Computed values

According to DFT-r2SCAN, Mg2IrB2 (P4/mbm) has a total magnetic moment per atom of 0.00 μ_B/atom.

According to DFT-r2SCAN, orthorhombic yttrium aluminum carbide (YAl₃C₃) (Pnma, No. 62) has a total magnetic moment per atom of 0.00 μ_B/atom.

At the DFT-r2SCAN level, hexagonal SrFe₂Ni₃ intermetallic (P6/mmm, No. 191) shows a total magnetic moment per atom of 1.24 μ_B/atom.

At the HSEsol level, cubic Cs₁₆Ag₇Bi₈GaCl₄₈ (Fm-3m, No. 225) shows a total magnetic moment per atom of 0.00 μ_B/atom.

At the DFT-r2SCAN level, trigonal magnesium zirconium arsenide (MgZrAs₂) (P-3m1, No. 164) shows a total magnetic moment per atom of 0.00 μ_B/atom.

At the DFT-r2SCAN level, tetragonal Mn₂Ni₃Ga intermetallic (I4/mmm, No. 139) shows a total magnetic moment per atom of 1.58 μ_B/atom.

At the DFT-r2SCAN level, tetragonal CuAl₃PN₅ (P-42₁m, No. 113) shows a total magnetic moment per atom of 0.00 μ_B/atom.

According to r2SCAN+D4, alpha-AlO(OH) has a total magnetic moment per atom of 0.00 μ_B/atom.